When fluorine at the carbon position in 4H-silicon carbide (on the quasi-cubic site of C, net spin 0 μB at charge +3 and 1 μB at charge +2, in a metastable form at charge +3) is calculated with hybrid DFT (HSE06) (remark: one charge is never the lowest (negative U)), the (3+/2+) thermodynamic transition level above the valence band edge is 1.20 eV and the (3+/2+) thermodynamic transition level below the conduction band edge is 1.94 eV.